compound  space group  functional  remark  bulk modulus K [GPa]
AlGa5N6  R3, no. 146  PET-OMAD-S (machine-learned potential)  -  185
NaTl2GaF6  P-3m1, no. 164  PET-MAD-S 1.6 (machine-learned potential)  -  14
CoPt2Ni2  I4mm, no. 107  SevenNet-l3i5 (machine-learned potential)  -  217
LaPtAs  P63/mmc, no. 194  GGA-PBEsol  -  113
CaRhP  I41md, no. 109  GGA-PBEsol  -  110
VAl  Cmmm, no. 65  GGA-PBEsol  -  154
Al4NP2As  Pm, no. 6  PET-MAD-S 1.6 (machine-learned potential)  -  93
CrPd4  I4/m  GGA-PBEsol  not the ground state  187
ScRhPd2  P4/mmm, no. 123  GGA-PBEsol  -  182
Cu2HgSnSSe3  Cm  GGA-PBEsol  -  65
As2SSe2  C2/m, no. 12  MACE-MPA-0+D3(BJ) (machine-learned potential)  -  22
Ga2AlAs3  P-3m1, no. 164  GGA-PBEsol  -  84